Ti6CON (space group P42nm) by DFT-r2SCAN -> reflectance at a wavelength of 450 nm 48 %, reflectance at a wavelength of 550 nm 50 %, reflectance at a wavelength of 633 nm 50 %, reflectance at a wavelength of 650 nm 50 %
Pt<sub>7</sub>Cu<sub>2</sub> (space group P-31m, #162) by DFT-r2SCAN -> reflectance at a wavelength of 450 nm 67 %, reflectance at a wavelength of 550 nm 72 %, reflectance at a wavelength of 633 nm 74 %, reflectance at a wavelength of 650 nm 75 %
EuTiO3 (space group I4/mcm) by DFT-r2SCAN -> reflectance at a wavelength of 450 nm 15 %, reflectance at a wavelength of 550 nm 10 %, reflectance at a wavelength of 633 nm 8 %, reflectance at a wavelength of 650 nm 9 %
Sc<sub>2</sub>MgPt<sub>4</sub>Zn (space group R-3m, #166) by DFT-r2SCAN -> reflectance at a wavelength of 450 nm 33 %, reflectance at a wavelength of 550 nm 57 %, reflectance at a wavelength of 633 nm 77 %, reflectance at a wavelength of 650 nm 79 %
Pd<sub>2</sub>Cu<sub>5</sub>Ag (space group I4/mmm, #139) by DFT-r2SCAN -> reflectance at a wavelength of 450 nm 55 %, reflectance at a wavelength of 550 nm 61 %, reflectance at a wavelength of 633 nm 66 %, reflectance at a wavelength of 650 nm 66 %
CaRh<sub>2</sub>GaP (space group I4mm, #107) by DFT-r2SCAN -> reflectance at a wavelength of 450 nm 42 %, reflectance at a wavelength of 550 nm 46 %, reflectance at a wavelength of 633 nm 52 %, reflectance at a wavelength of 650 nm 52 %
CaIr2Ga2 (space group P4/nmm) by DFT-r2SCAN -> reflectance at a wavelength of 450 nm 58 %, reflectance at a wavelength of 550 nm 59 %, reflectance at a wavelength of 633 nm 58 %, reflectance at a wavelength of 650 nm 58 %
La<sub>4</sub>BiSe<sub>2</sub>S (space group Imma, #74) by r²SCAN+rVV10 -> reflectance at a wavelength of 450 nm 27 %, reflectance at a wavelength of 550 nm 24 %, reflectance at a wavelength of 633 nm 18 %, reflectance at a wavelength of 650 nm 17 %
MgCu4P3 (space group P4/mmm) by DFT-r2SCAN -> reflectance at a wavelength of 450 nm 41 %, reflectance at a wavelength of 550 nm 38 %, reflectance at a wavelength of 633 nm 35 %, reflectance at a wavelength of 650 nm 36 %
Sr2Pt2Sn3 (space group C2/m) by DFT-r2SCAN -> reflectance at a wavelength of 450 nm 51 %, reflectance at a wavelength of 550 nm 55 %, reflectance at a wavelength of 633 nm 55 %, reflectance at a wavelength of 650 nm 55 %
KTiS<sub>2</sub> (space group R3m, #160) by DFT-r2SCAN -> reflectance at a wavelength of 450 nm 23 %, reflectance at a wavelength of 550 nm 19 %, reflectance at a wavelength of 633 nm 17 %, reflectance at a wavelength of 650 nm 16 %
filled skutterudite BaIr<sub>4</sub>As<sub>12</sub> by DFT-r2SCAN -> reflectance at a wavelength of 450 nm 47 %, reflectance at a wavelength of 550 nm 42 %, reflectance at a wavelength of 633 nm 38 %, reflectance at a wavelength of 650 nm 37 %
Zr<sub>2</sub>VPdN (space group P4/mmm, #123) by DFT-r2SCAN -> reflectance at a wavelength of 450 nm 50 %, reflectance at a wavelength of 550 nm 52 %, reflectance at a wavelength of 633 nm 51 %, reflectance at a wavelength of 650 nm 51 %
Ti<sub>2</sub>Pd<sub>3</sub>Cu<sub>3</sub> (space group R32, #155) by DFT-r2SCAN -> reflectance at a wavelength of 450 nm 51 %, reflectance at a wavelength of 550 nm 47 %, reflectance at a wavelength of 633 nm 57 %, reflectance at a wavelength of 650 nm 58 %
Sc<sub>3</sub>Pd<sub>2</sub>Zn<sub>9</sub> (space group Immm, #71) by DFT-r2SCAN -> reflectance at a wavelength of 450 nm 48 %, reflectance at a wavelength of 550 nm 61 %, reflectance at a wavelength of 633 nm 66 %, reflectance at a wavelength of 650 nm 67 %
Zr<sub>4</sub>In<sub>3</sub> (space group P6/mmm, #191) by DFT-r2SCAN -> reflectance at a wavelength of 450 nm 49 %, reflectance at a wavelength of 550 nm 53 %, reflectance at a wavelength of 633 nm 56 %, reflectance at a wavelength of 650 nm 56 %